DFT-PBEsol gives the neutral C vacancy (V_C) (next to 1 Cr, 3 Hf and 2 Ti) in monoclinic Hf₄TiCrC₄ in C2/m (30-atom cell, chemical potentials of the pure elements) a defect formation energy of 1.93 eV.

BEEF-vdW gives Al-site Ge (Ge_Al) in orthorhombic CaAl₂Te₄ in Cccm (1 out of 12) (remark: doubtful: it includes the strain energy of another functional's geometry) a substitution energy of 1.43 eV.

TASK gives rhombohedral BaMnS₂O₈ in R-3 a largest spin moment on one atom of 4.689 μB.

r2SCAN+rVV10 predicts that O-site Br (Br_O) (next to 1 Fe) in orthorhombic K₂NaFeO₃ in Cmme (1 out of 12) has a net spin moment of the cell of 1 μB and a largest spin moment on one atom of 3.690 μB.

DFT-HSE06 gives a neutral Mo vacancy in VMo2 in I4/mmm (27-atom cell, Mo-rich) (remark: doubtful: it includes the strain energy of another functional's geometry) a defect formation energy of 4.55 eV.

DFT-HSE06 predicts that the (0 1 0) surface of monoclinic Ca₂Pd₂Ga in C2/c (film 5.6 angstroms in thickness) has a density of states within about 0.2 eV of the Fermi level of 0.447 states/eV per atom.

SevenNet-l3i5+D3(BJ) (machine-learned potential) gives a neutral Ca vacancy in Ca2Mg2CuP3 in P63/mmc (48-atom cell, from the pure elements) a defect formation energy of 3.83 eV.

MEAM (force field) gives the (0001) surface of hexagonal MnNi₃ in P6₃/mmc (film 8.1 angstroms in thickness) a surface energy of 1.53 J/m².

DFT-r2SCAN predicts that tetragonal Ir₄Ni₅ in I4/mmm has a lattice constant a of 7.805 Å, a lattice constant c of 3.621 Å, a density of 15.99 g/cm³, a mean distance to the nearest neighbour of 2.575 Å and a shortest distance between two atoms of 2.573 Å.

DFT-PBEsol gives trigonal InBPSb in P3m1 a volume of 21.5 Å³ per atom.

mBEEF gives the (110) surface of TiIr2In in P4/mmm (6.3 Å film) a work function of 4.70 eV.

HSE03 predicts that Al-site Sn (Sn_Al) in cubic ScCu₄Al in F-43m (1 out of 4) has a density of states within about 0.4 eV of the Fermi level of 0.236 states/eV per atom.

MACE-MPA-0 (machine-learned potential) predicts that tetragonal ScHfTaO₆ in P4₂nm has a lowest optical phonon at the zone centre (negative if imaginary) of 65.49 cm⁻¹.

HSE12 gives Mg substituting for Ag (site 3 of 4) in Pt3Ag2 in P1 (1 in 12) a density of states within about 0.4 eV of the Fermi level of 0.450 states/eV per atom.

vdW-DF2 predicts that monoclinic V₅Mo₂ in C2/m (remark: doubtful: it includes the strain energy of another functional's geometry) has an energy of formation of -0.03 eV per atom.

DFT-PBEsol predicts that the (1 1 0) surface of monoclinic GdNbO₄ in C2/c (film 4.8 angstroms in thickness) has a mean distance to the nearest neighbour of 1.931 Å, a distance between the film's outermost nuclei of 4.089 Å and a shortest distance between two atoms of 1.814 Å.

DFT-HSE06 gives the (110) surface of BaSr2Zn in P4mm (8.5 Å film) (remark: doubtful: it includes the strain energy of another functional's geometry) a surface energy of 0.40 J/m².

N12 predicts that Ti4N3 in I4/mmm (remark: doubtful: it includes the strain energy of another functional's geometry) has an energy of formation of -1.50 eV per atom.

revTPSS predicts that orthorhombic CsRbC₂O₂ in Cmcm has a theoretical band gap of 2.48 eV.

SG4 gives the (0 1 0) surface of monoclinic CaZnAs in C2/m (film 12.6 angstroms in thickness) an electron affinity of 2.80 eV.

DFT (LDA) predicts that Ti2NbAl3 in Cmmm has a density of states within about 0.4 eV of the Fermi level of 0.721 states/eV per atom.

rVV10 gives Cl substituting for S (site 5 of 5) in Sn4S5SeTe2 in Pm (1 in 10) a substitution energy of -0.66 eV.

MS-B86bl predicts that Bi substituting for Hf in HfCl2Br2 in P2/c (1 in 6) has a net spin moment of the cell of 0.999 μB and a largest spin moment on one atom of 0.170 μB.

PET-OMAD-S (machine-learned potential) predicts that triclinic Ca₄GeTe₃S₂ in P1 has a bulk modulus of 42 GPa.

DFT-PBEsol gives Nb substituting for Sc in ScMn2Ga4 in I4/mmm (1 in 4) a lattice constant a of 6.304 Å, a lattice constant c of 5.101 Å, a mean distance from the doped site to its 4 nearest neighbours of 2.633 Å and a change in volume per atom of -0.595 %.

DFT-HSE06 predicts that Pt substituting for Ag (13-fold site) in Ag2Cu in P4/nmm (1 in 16) has a substitution energy of -0.50 eV.

DFT-r2SCAN gives orthorhombic NbRuAu in Cmcm a density of states within about 0.4 eV of the Fermi level of 0.499 states/eV per atom.

DFT-r2SCAN predicts that Te-site I (I_Te) in monoclinic Y₄C₂Te in P2₁/m (1 out of 4) has a substitution energy of 1.19 eV.

DFT-PBEsol predicts that the (1 0 0) surface of tetragonal Sr₂Pt₂Pd₂P₃ in I-4m2 (film 6.3 angstroms in thickness) has a density of states within about 0.2 eV of the Fermi level of 0.526 states/eV per atom.

DFT-HSE06 gives the (11-20) surface of hexagonal HfPdNiAl in P-6m2 (film 4.1 angstroms in thickness) (remark: doubtful: it includes the strain energy of another functional's geometry) a surface energy of 1.93 J/m².

MACE-MPA-0 (machine-learned potential) predicts that a neutral Si interstitial in Mg2LaSi2 in P4/mmm (40-atom cell, from the pure elements) has a defect formation energy of 2.18 eV.

DFT-HSE06 gives Cr-site vanadium in rhombohedral Mg₂InCr₃S₈ in R-3m (1 out of 6) (remark: not the ground state) a theoretical widest gap near the Fermi level of 1.822 eV, a theoretical gap between filled and empty levels of 1.822 eV, a net spin moment of the cell of 17 μB and a largest spin moment on one atom of 2.994 μB.